DFT-r2SCAN run on c-In2O3, substitutional Os on the In site (Os_In), indium site having 6 oxygen neighbours, mean distance 2.18 Å, excess of spin-up over spin-down worth 3 μB at charge +2 and 2 μB at charge +1 (remark: the host also self-traps holes; such barriers missed their lab check, and real ones can be far lower) finished: classical capture barrier from the configuration-coordinate curves (hole capture at charge +1) = 0.33 eV
rev-vdW-DF2 run on SiH2I adsorbed on Si-terminated tetragonal WSi2(112) precovered with 14.5 Si per nm², 1.24 nm² cell (remark: an adsorbed state may be short-lived; the search may have missed a lower arrangement of the layer) finished: shortest bond from adsorbate Si to surface Si = 2.35 Å, longest Si-H bond length within the adsorbate = 1.50 Å, Si-I bond length within the adsorbate = 2.49 Å
binary-encounter-Bethe (BEB) theory on Hartree-Fock orbitals with an ωB97M-V threshold run on gaseous PMe2(tBu), name: (tert-butyl)dimethylphosphine (remark: not checked against measurements) finished: total electron-impact ionization cross section at 70 eV = 20.1 Å², total electron-impact ionization cross section at 100 eV = 19.4 Å², total electron-impact ionization cross section at 200 eV = 15.1 Å², total electron-impact ionization cross section at 500 eV = 8.74 Å², total electron-impact ionization cross section at 1000 eV = 5.27 Å²
DFT-HSE06 run on interstitial hydrogen close to the interface of o-Hf0.5Zr0.5O2(100) with amorphous SiO2, distance to interface 1 = 6.4 Å, in a-SiO2, CN(O) = 1 at q = +1, CN(Si) = 1 at q = -1 (remark: one site in one model; the H stays a proton, with its electrons on the stack's own atoms; this method missed its lab check) finished: isotropic Si-29 hyperfine coupling of the atom with the most spin (charge state 0) = -1237.2 MHz
r²SCAN+rVV10 run on AlSb, substitutional Au on the Al site (Au_Al) finished: distance from the Au atom to its nearest neighbour, Sb (charge 0) = 2.65 Å, displacement of the Au atom from the lattice site (charge 0) = 0.12 Å, distance from the Au atom to its nearest neighbour, Sb (charge -1) = 2.64 Å, displacement of the Au atom from the lattice site (charge -1) = 0.07 Å, distance from the Au atom to its nearest neighbour, Sb (charge -2) = 2.64 Å, displacement of the Au atom from the lattice site (charge -2) = 0.03 Å
DFT-r2SCAN run on underdense amorphous InGaZnO4 of density 4.75 g/cm³, O atom (neighbours Ga at 1.86 Å (which has 4 O), Ga at 1.87 Å (4 O), In at 2.17 Å (5 O); 2.55 Å from the defect) at an O vacancy (charge +2; the missing O was bonded to 3 In and 1 Ga; nearest metals In at 2.0 Å, In at 2.2 Å, Ga at 2.4 Å, In at 2.8 Å and Zn at 3.6 Å) (remark: such values missed their lab check; a learned potential made the glass; includes a lasting rearrangement of the glass) finished: quadrupole coupling C_Q of ¹⁷O = 2.67 MHz, field-gradient asymmetry η = 0.25
DD-RSH-CAM run on rhombohedral LaAlO3, substitutional Pt on the La site (Pt_La) (remark: spin-orbit coupling matters here, and is left out; less sure for a partly filled d or f shell; r2SCAN misplaces the host's 4f levels; the host's gap may be too wide) finished: transition level above valence band (-1/-2) = 3.84 eV, transition level below conduction band (-1/-2) = 2.58 eV, transition level above valence band (-2/-3) = 4.89 eV, transition level below conduction band (-2/-3) = 1.53 eV
r²SCAN on HSE06 geometries run on 4H-SiC in P6_3mc, Pt interstitial (Pt_i), 4H polytype, charge -1, spin 1/2, about C1 symmetry, nucleus: C with 4 Si at 1.81 to 1.89 Å, 1.81 Å from the atom with the most spin (remark: in a test radical the isotropic part was over 25% off the all-electron value) finished: isotropic ¹³C hyperfine coupling a = 35.5 MHz, axial ¹³C hyperfine coupling b (A∥ = a + 2b) = 4.33 MHz
PBE0-D3(BJ) on r²SCAN+rVV10 geometries run on hydrogenated amorphous SiC with 42 atomic percent hydrogen (simulated as Si40C44H60), reaction Si-C + HBr → Si-Br + H-C of one molecule with one Si-C bond, one 1.89 Å bond taken as a low-product site, its attacked Si bound to 4 C and its leaving C bound to 1 H and 3 Si at 84°, 113° and 116° to the bond (remark: barely checked against measurements; the glass is a bond-switching model; probably about 0.2 eV too low, to judge by coupled cluster on molecules) finished: transition-state energy (relative to the free gas and the empty glass) = 1.50 eV, activation barrier (from the molecule's lowest state beside the bond) = 1.37 eV
LAK on r²SCAN geometries run on amorphous ternary oxide containing indium and zinc in a mole ratio of 1 to 1, In atom (bonded to 6 O; 2.50 Å from the defect) at interstitial H (charge -1; as a hydroxyl; nearest metals In at 2.5 Å, In at 2.5 Å, In at 2.7 Å, Zn at 2.8 Å and In at 2.9 Å) (remark: such values missed their lab check, which had only other elements; a learned potential made the glass; it may ionize in a larger cell; metals trap two of the electrons, and in HSE06 such forms are almost never as stable as charge +1) finished: quadrupole coupling C_Q of ¹¹⁵In = 135 MHz
r²SCAN on HSE06 geometries run on MgO, B–Li complex (B_Mg–Li_Mg), charge -1, spin 1/2, about Cs symmetry, nucleus: O with 5 Mg at 1.96 to 2.05 Å, 2.75 Å from the atom with the most spin (remark: in a test radical the isotropic part was over 25% off the all-electron value) finished: isotropic ¹⁷O hyperfine coupling a = -47.3 MHz, axial ¹⁷O hyperfine coupling b (A∥ = a + 2b) = -4.95 MHz
optB88-vdW//rev-vdW-DF2 run on H2O* on Ru(10-15) bearing 2.4 pre-adsorbed N,N′-dimethylacetamidinate (Me-amd) ligands per nm², 1.69 nm² cell, Me-amd: N,N'-dimethylacetamidinate (remark: the same calculation in rev-vdW-DF2 missed its lab check on clean surfaces; the clean surface's cell may differ in width) finished: change in adsorption energy from the clean surface (positive if weaker) = 0.18 eV
r²SCAN+rVV10 run on vacuum-separated Hf0.5Zr0.5O2 (101) slab containing 8 cation planes and constructed from the non-centrosymmetric orthorhombic structure (space group Pca2_1), polar axis: c, ordering: alternate Hf and Zr planes, adsorbate loading per face: 3 NH3 per 37 Å² (remark: the same calculation in HSE06 missed its lab check; it may have no barrier to the lower form; some molecules are loosely bound and turn easily; sensitive to the arrangement of H; only metastable; the k-mesh can miss a band edge) finished: ionisation energy (from the bulk band edge, polarization's positive face) = 4.38 eV, ionisation energy (from the bulk band edge, polarization's negative face) = 5.47 eV
PBEsol with a finer k-mesh on r²SCAN+rVV10 geometries run on ferroelectric orthorhombic (Pca2_1) Hf0.5Zr0.5O2(111) sandwiched between short-circuited Ir(111) electrodes, 6 cation planes thick, ordered alloy, fcc Ir strained to fit the film, abrupt single-domain model, polarization counted from cubic fluorite, with 1/2 H added for each outermost cation at its top interface, polarized toward the top interface (remark: the same calculation in HSE06 missed its lab check) finished: electron barrier (interface that the polarization points away from) = 1.81 eV, electron barrier (interface that the polarization points toward) = 1.72 eV, hole barrier (interface that the polarization points away from) = 2.22 eV, hole barrier (interface that the polarization points toward) = 2.32 eV
binary-encounter-Bethe (BEB) theory on G0W0 levels//ωB97X-D3(BJ) run on gaseous RhCp, name: (cyclopentadienyl)rhodium (remark: not checked against measurements) finished: electron-impact ionization rate coefficient (Maxwellian electrons, kT = 2 eV) = 1.9e-15 m³/s, electron-impact ionization rate coefficient (Maxwellian electrons, kT = 3 eV) = 9.8e-15 m³/s, electron-impact ionization rate coefficient (Maxwellian electrons, kT = 5 eV) = 4.4e-14 m³/s, electron-impact ionization rate coefficient (Maxwellian electrons, kT = 10 eV) = 1.8e-13 m³/s
rev-vdW-DF2 run on clean h-La2O3(0001) surface, ordered monolayer of the thiol C4H10S (R-SH → RS* + H*, R = butyl, H* on a surface anion), surface density 4.99 molecules per nm², 2 in each cell (remark: this kind of calculation missed its lab check; such tilts were far too large; includes a rearrangement of the surface) finished: mean tilt of the tails from the surface normal = 13 degrees
RPBE at r²SCAN's lattice run on zinc-blende GaAs in F-43m, B on Ga's site next to interstitial H, charge +1, Cs symmetry, local vibrational mode: the 2nd highest of 6, shared by the defect's B and H (remark: the structure may be metastable in r2SCAN) finished: harmonic wavenumber (64-site cell, one k-point) = 607 cm-1
LAK with a full core hole on r²SCAN geometries run on amorphous ternary oxide containing gallium and zinc in a mole ratio of 1 to 5, O atom (of those within 4 Å) whose 1s level changes most at an O vacancy (charge 0) (remark: such values missed their lab check; a learned potential made the glass; some sites include a lasting rearrangement of the glass) finished: centroid of the O K-edge absorption (over 528 to 548 eV, with 1 eV broadening, calibrated to ZnO's measured peak, mean over the 8 sites where it's bonded to 1 Ga and 2 Zn) = 538.67 eV, centroid of the O K-edge absorption (over 528 to 548 eV, with 1 eV broadening, calibrated to ZnO's measured peak, mean over the 6 sites where it's bonded to 1 Ga and 3 Zn) = 538.64 eV, centroid of the O K-edge absorption (over 528 to 548 eV, with 1 eV broadening, calibrated to ZnO's measured peak, mean over the 3 sites where it's bonded to 3 Zn) = 538.60 eV, centroid of the O K-edge absorption (over 528 to 548 eV, with 1 eV broadening, calibrated to ZnO's measured peak, mean over the 9 sites where it's bonded to 4 Zn) = 538.66 eV, shift of the onset of the O K-edge absorption (relative to the same atom without the defect, mean over 28 sites) = -0.28 eV, shift of the onset of the O K-edge absorption (relative to the same atom without the defect, lowest of 28 sites) = -0.68 eV
DFT-HSE06 run on monoclinic ZrO2 in P21/c, N on O's site next to N on O's site, charge +2, spin 1, on the O site with 3 Zr at a mean 2.09 Å and the O site with 3 Zr at a mean 2.09 Å, about C1 symmetry, nucleus: O with 3 Zr at 2.04 to 2.14 Å, 3.29 Å from the atom with the most spin (remark: the ground state is unsure) finished: net p spin on the atom (in its PAW sphere) = 0.017 electrons
PBE0-D3(BJ)//ωB97X-D3(BJ) run on gas-phase formation of TiHF3 and GeH3F from TiF4 and GeH4 via ligand exchange (remark: not checked against measurements; the saddle lies below the separated products) finished: activation enthalpy at 298 K (from separated reactants, singlet path) = 135.6 kJ/mol
DFT-HSE06 run on m-HfO2, C–La complex (C_O–La_Hf), O site surrounded by 4 Hf atoms averaging 2.20 Å away, m_tot(q = -2) = 1 μB, m_tot(q = -3) = 0 μB, q = -3 not in its ground-state configuration (remark: the pair isn't bound at some charges) finished: mass-weighted displacement ΔQ between the charge states (-2/-3) = 2.79 amu^½ Å, largest displacement of an atom between the charge states (-2/-3) = 0.11 Å
spin-polarized r²SCAN+rVV10 on geometries relaxed without spin run on ferroelectric Pca2_1 ZrO2(001) film sandwiched between Mo-terminated MoN(0001) electrodes under short-circuit conditions, thickness 8 cation planes, NiAs-structured MoN strained in plane to the ferroelectric, atomically sharp interfaces, monodomain, polarization with respect to the cubic fluorite phase (remark: the same calculation in r2SCAN+rVV10 missed its lab check; the electrode is strained by up to 7.6%; includes any change in the interface's bonding) finished: change in the electron barrier on polarization switching (pointing away from the electrode minus toward it) = -0.87 eV
r²SCAN+rVV10 run on a shorted capacitor of polar (Pca21) Hf0.5Zr0.5O2 (001) between Ta-ended TaN(111) electrodes, 8 cation planes thick, ordered alloy, rock-salt TaN strained to fit the film, abrupt single-domain model, polarization counted from cubic fluorite (remark: this method missed its lab check; an electrode reconstructed; includes any change in the interface's bonding) finished: change in the electron barrier on polarization switching (pointing away from the electrode minus toward it) = -0.83 eV, effective screening length = -0.058 Å
RPBE ΔSCF on r²SCAN+rVV10 geometries run on clean Ni(111) surface, C atom (in C6H5CoO; bonded to H, 2 C and Co; one of 5 alike) of the adsorbed product of the step CoCp(CO)2 → Co(C5H5)(CO)* + CO*, areal coverage of 1.20 per square nanometer (remark: not checked against measurements; the product may have lower forms) finished: core-level C 1s binding-energy shift (relative to C bonded to H, 2 C and Co in gaseous CoCp(CO)2, after adding the adsorbate-free surface's work function) = -1.85 eV